Within r2SCAN+rVV10 shifted to the HSE06 gap, Br1 F2 Tl1 (C2/m, No. 12) is found to have a long-wavelength refractive index of 1.93, a high-frequency dielectric constant ε∞ of 3.72, a refractive index at 589 nm of 2.03, an optical birefringence (λ → ∞) of 0.381, an optical anisotropy Δn (589 nm) of 0.506 and a direct absorption onset at α = 1 μm⁻¹ of 2.73 eV.
post-aragonite strontium carbonate was studied in r2SCAN shifted to the HSE06 gap, where its long-wavelength refractive index equals 1.71, its high-frequency dielectric constant ε∞ equals 2.93, its refractive index at 589 nm equals 1.73, its optical birefringence (λ → ∞) equals 0.178, its optical anisotropy Δn (589 nm) equals 0.187 and its Abbe number (νd) equals 64. Experimentally, SrCO3 (Pnma) has a refractive index of 1.61 (at 589 nm). Experimentally, SrCO3 (strontianite, Pnma) has a size of the birefringence of 0.148 (at 589 nm).